At the DFT-r2SCAN level, the near-interfacial B_Si defect with H incorporated in Si4O5N2-on-Si(001) (distance from interface 1 into the Si: 7.7 Å) (remark: one site in one model; not checked against measurements) shows a H binding energy for a Fermi level at the top of the Si valence band, measured from interstitial H lying 5.5 Å into the Si (positive means bound) of 0.79 eV, a H binding energy referenced to an interstitial site 5.5 Å inside the Si (Fermi level at the center of the Si bandgap, positive if favorable) of 0.79 eV and an energy gained on trapping H from an interstitial site 5.5 Å deep in the Si with EF at the bottom of the Si conduction band of 0.48 eV.